Simulation summary

amorphous InGaZnO4 of low density (5.53 g/cm³), O atom (bonded to 1 In, 1 Ga and 1 Zn; 3.25 Å from the defect) at an O vacancy (charge +2; the missing O was bonded to 1 Ga and 3 Zn; nearest metals Ga at 2.3 Å, Zn at 2.6 Å, Zn at 3.1 Å, Zn at 3.5 Å and Ga at 3.6 Å) / HSE06 on r2SCAN geometries (remark: such values missed their lab check; a learned potential made the glass) / C_Q(¹⁷O): 5.19 MHz
amorphous SiO2 with 4.1 OH per nm², reaction [C2H3O2]* + Ru(acac)2(CO)2 → [C2H3O2]Ru(acac)2(CO)* + CO (Ru(acac)2(CO)2 = bis(acetylacetonato)dicarbonylruthenium) at a full inhibitor layer of acetic acid (bound by AcOH + OH* → C2H3O2* + H2O; 3.4 per nm²), less one molecule per cell,, 1.45 nm² cell, gas at 10 Pa / transition-state theory on rev-vdW-DF2//r2SCAN+rVV10 (remark: not checked against measurements; an unconfirmed saddle; one patch of a glass that a learned potential made; the separated products may be too high; the slab has a lower form; with estimated vibrations) / log10 of the site-normalized net reaction rate in s⁻¹ at 150 °C, with competing channels neglected: -24.5 / log10 of the site-normalized net reaction rate in s⁻¹ at 250 °C, with competing channels neglected: -20.5 / log10 of the site-normalized net reaction rate in s⁻¹ at 350 °C, with competing channels neglected: -17.8
clean TiN(100) surface, S atom (bonded to H and C, and to Ti of the surface) of intact adsorbed BuSH, surface coverage 0.86 nm⁻² / r2SCAN+rVV10 / sulfur–hydrogen bond length: 1.35 angstrom / sulfur–carbon bond length: 1.83 angstrom / S(adsorbate)-Ti(surface) bond distance: 2.69 angstrom / height along the surface normal, measured from the adsorbate-free slab's topmost heavy atom: 2.6 angstrom
gas-phase reaction GaMe2(iPr) → GaMe2 + iPr / a collision-limit estimate on ωB97M(2)//PBE0-D3(BJ) (remark: not checked against measurements) / log10 of an upper bound on the high-pressure rate constant in s⁻¹ at 200 °C: -12.2 / log10 of an upper bound on the high-pressure rate constant in s⁻¹ at 300 °C: -6.8 / log10 of an upper bound on the high-pressure rate constant in s⁻¹ at 400 °C: -3.0